Computed values

We ran AM05 on Fe₃Co₂Ni (C2/m) (at 9 GPa) and found that its N(E) within ~0.2 eV of EF is 1.341 states/eV per atom, its spin polarization near the Fermi level is 6.33 % and its largest atomic spin magnetic moment is 2.276 μB.